{"compound": "TaNi6Sn", "space_group": "P4/mmm", "system": "+2% biaxial strain in the (110) plane, other dimensions held", "method": "r²SCAN", "remark": "without LO-TO splitting", "highest phonon wavenumber at q = 0 (without LO–TO splitting) [cm⁻¹]": 239}